DFT results

CHGNet 0.3.0 (machine-learned potential) gives Ga5N3As2 in R3m (remark: doubtful: it relaxed to a cell whose proportions differ from the given one's by over 8%) a volume of 15.5 Å³ per atom.

PET-OMat-S (machine-learned potential) predicts that NaNbTe2 in P-6m2 has a volume of 26.2 Å³ per atom.